DFT results

We ran r²SCAN on interstitial H in LuPt2Si2 (P4/nmm) and found that its binding energy E_b of one inserted H atom is -0.61 eV, its V(host + one H atom) − V(host) is 1.8 Å^3 and its Δμ_tot of the cell upon incorporation of a single H atom is 0.00 μB.